DFT results

Crystal & System & Theory & Remark & BE(Si 2p3/2) relative to E$_{vac}$ of the surface prior to adsorption (single-line experimental calibration) [eV] & Si 2p3/2 BE shift from the substrate signal [eV] \\
\hline
clean β-Si$_{3}$N$_{4}$(0001) surface & Si atom (in SiH2; bonded to 2 H, and to N and Si of the surface) of reacted Si2H6 (split into SiH2 (on N and Si), H (on Si) and SiH3 (on N and Si)), 0.67 nm⁻² coverage & PBEsol ΔSCF on r²SCAN+rVV10 geometries & its lab check passed, but had no case like this; the surface is metastable, as it has a lower form; other products may be lower & 106.24 & -0.48 \\